Computed values

WC run on W2Ta (space group Cmmm, no. 65) finished: density of electronic states g(E) within roughly 0.2 eV on either side of the Fermi level = 0.432 states/eV per atom
DFT-PBEsol run on InAg2BO4 (space group I-4, no. 82) finished: density of electronic states g(E) within roughly 0.2 eV on either side of the Fermi level = 0.263 states/eV per atom
OFR2 run on BaRuAs (space group P4/nmm), -2% biaxial strain in the (001) plane finished: density of electronic states g(E) within roughly 0.2 eV on either side of the Fermi level = 0.697 states/eV per atom, E(ε) − E(0) = 8.463 meV per atom, mean in-plane stress (negative in compression) = -2.277 GPa
DFT-PBEsol run on Ni4TaHfSi4 (space group Cmmm, no. 65) finished: density of electronic states g(E) within roughly 0.2 eV on either side of the Fermi level = 0.554 states/eV per atom